DFT results

r2SCAN run on Ag3AuIn2 intermetallic (Cmmm, #65) finished: density of states at the Fermi level = 0.30 per eV per atom
r2SCAN run on Y4C2F (Imma, #74) finished: imaginary part of the interband dielectric function at 0.5 eV = 7.1, imaginary part of the interband dielectric function at 0.75 eV = 8.6, imaginary part of the interband dielectric function at 1 eV = 10, imaginary part of the interband dielectric function at 1.25 eV = 8.3, imaginary part of the interband dielectric function at 1.5 eV = 5.8, imaginary part of the interband dielectric function at 2 eV = 7.3
r2SCAN+rVV10 run on GeVTe4 (Cmc2_1, #36) finished: elastic stiffness constant C11 = 91.4 GPa, elastic stiffness constant C12 = 15.5 GPa, elastic stiffness constant C13 = 13.8 GPa, elastic stiffness constant C22 = 27.8 GPa, elastic stiffness constant C23 = 15.4 GPa, elastic stiffness constant C33 = 81.5 GPa
r2SCAN+U+rVV10 run on RbNiRuBr6 (P312) finished: Ru–Br nearest-neighbor distance = 2.51 angstrom, Ni–Br nearest-neighbor distance = 2.55 angstrom, Rb–Br nearest-neighbor distance = 3.37 angstrom